| formula | space group | case | measured | functional | remark | result |
|---|---|---|---|---|---|---|
| half-Heusler MgPtSb | - | under biaxial strain of -1% in the (110) plane | - | r2SCAN | - | minimum optical phonon frequency ω_min at the Γ point (imaginary modes negative) 134.7 cm-1 |
| As2Sb2S3Se3 | R3m | - | - | PET-OMAD-S+D3(BJ) (machine-learned potential) | - | minimum optical phonon frequency ω_min at the Γ point (imaginary modes negative) 28.10 cm-1 |
| Hf2N | P-3m1 | - | - | PBEsol | - | density of states N(E) averaged over approximately E_F ± 0.2 eV 0.811 states/eV per atom; average v_F 3.067 10⁵ m/s; ħω_p (directional average) 4.217 eV; Drude ħω_p (ab-plane component) 4.027 eV; Drude ħω_p (c-axis component) 4.574 eV; bulk resistivity × MFP, directional mean 10.28 10⁻¹⁶ Ω m² |
| YScIn2N4 | R-3m | under uniaxial strain of +0.8% in the [0001] direction | - | PBEsol | - | average transverse strain -0.165 % |
| AgBiF4 | P4/mmm | - | - | PBEsol | - | compression modulus 80 GPa |
| Ca2OS | R-3m | - | - | MACE-MPA-0 (machine-learned potential) | - | compression modulus 79 GPa |
| SrInN | P4/nmm | - | - | PBEsol | without LO-TO splitting | highest Γ-point phonon frequency 601 cm-1 |
| chalcopyrite silver thiogallate | - | under uniaxial strain of +1.2% in the [110] direction | unstrained AgGaS2 (I-42d): band gap = 2.64 eV (300 K, direct, absorption) | DD-r²SCANH | - | theoretical band gap 2.61 eV |
| ZnAl6SnN8 | P-42m | - | - | r2SCAN | - | heat of formation -1.18 eV/atom |
| magnesium selenate | I-4 | under biaxial strain of -1.5% in the (001) plane | - | LDA | - | theoretical smallest direct gap 4.170 eV |
| Mg2ScAu | F-43m | - | - | r2SCAN | - | density of states N(E) averaged over approximately E_F ± 0.2 eV 0.438 states/eV per atom; average v_F 4.185 10⁵ m/s; ħω_p (directional average) 3.220 eV; bulk resistivity × MFP, directional mean 21.98 10⁻¹⁶ Ω m² |
| Ta2MoLi | P4/mmm | lattice parameters set to Ta2MoZn values | - | r2SCAN | - | ρ_ph(300 K) in the ab plane 25.07 μΩ·cm; phonon-limited electrical resistivity ρ_c at room temperature 31.15 μΩ·cm; electron-phonon coupling constant λ 0.767; electronic mean free path ℓ at room temperature 4.067 nm |
| ScAu2Sn | P4/mmm | - | - | PET-OMat-S (machine-learned potential) | - | heat of formation -0.54 eV/atom |
| Mo2RhIr | Pmmm | - | - | r2SCAN | - | crystal density 13.83 g/cm3; average nearest-neighbor distance 2.730 Å; a-axis length 2.740 Å; unit-cell parameter b 3.895 Å; unit cell dimension c 5.480 Å; mean bond length between the Ir site and its 12 nearest neighbours 2.742 Å |
| TaWN | P31m | on the lattice of TaNbN | - | PBEsol | - | density of states N(E) averaged over approximately E_F ± 0.2 eV 0.504 states/eV per atom |
| HfZr4TiN6 | P4mm | - | - | r2SCAN | - | heat of formation -1.91 eV/atom |
| Nb2NiAl8 | P4/mmm | - | - | r2SCAN | - | density of states N(E) averaged over approximately E_F ± 0.4 eV 0.479 states/eV per atom |
| BaLaCu2Ge2 | P-3m1 | - | - | LDA | - | heat of formation -0.52 eV/atom |
| ScInN2 | R-3m | 5 GPa | - | r2SCAN | - | theoretical smallest direct gap 3.188 eV |
| VPd3Au2 | Cmmm | lattice parameters set to TiPd3Au2 values | - | r2SCAN | - | total magnetic moment per atom 0.35 Bohr magnetons per atom |
| CsRbInGaO4 | I-4 | 9 GPa | - | r2SCAN | - | a-axis length 5.995 Å; unit cell dimension c 7.291 Å; crystal density 5.917 g/cm3; average nearest-neighbor distance 2.101 Å; shortest Cs–neighbor distance in the first coordination shell 2.787 Å; longest Cs–neighbour distance in the first coordination sphere 2.787 Å |
| Zr3Ga | Pm-3m | lattice parameters set to Zr3Sn values | - | r2SCAN | - | density of states N(E) averaged over approximately E_F ± 0.2 eV 0.815 states/eV per atom; average v_F 3.304 10⁵ m/s; ħω_p (directional average) 3.731 eV; bulk resistivity × MFP, directional mean 14.36 10⁻¹⁶ Ω m² |
| PtCd2In | P4/mmm | - | - | MACE-MPA-0 (machine-learned potential) | - | Hill-averaged shear modulus G_H 12.08 GPa; VRH Young's modulus 34.65 GPa; elastic tensor component C11 108.5 GPa; elastic tensor component C12 82.19 GPa; elastic tensor component C13 73.30 GPa; elastic tensor component C33 109.1 GPa |
| Pt6Ag2B | Fm-3m | - | - | PET-MAD-S 1.6 (machine-learned potential) | - | minimum optical phonon frequency ω_min at the Γ point (imaginary modes negative) 72.44 cm-1 |
| Rb2ZrClI3Br2 | Cm | +3% uniaxial strain along [001] | - | r2SCAN | without LO-TO splitting | highest Γ-point phonon frequency 295 cm-1 |
| Sc2GeTe4 | R-3m | - | - | r²SCAN+D3(BJ) | - | heat of formation -0.36 eV/atom |
| Al4InNPAs3 | Cm | - | - | PBEsol | - | compression modulus 83 GPa |
| Ta3NbRh4In2 | Amm2 | under biaxial strain of -0.8% in the (010) plane | - | r2SCAN | - | mean atomic volume 16.8 A^3/atom |
| HfZrCuIn | I4/mmm | 15 GPa | - | PBEsol | - | density of states N(E) averaged over approximately E_F ± 0.2 eV 0.547 states/eV per atom |
| RbK3In4Pb2Sn2 | I4mm | - | - | LDA | doubtful | density of states N(E) averaged over approximately E_F ± 0.4 eV 0.287 states/eV per atom |
| CdInAlTe4 | I-4 | - | - | r2SCAN | - | heat of formation -0.55 eV/atom |
| Au5InGe | P4/mmm | - | - | PBEsol | - | heat of formation -0.04 eV/atom |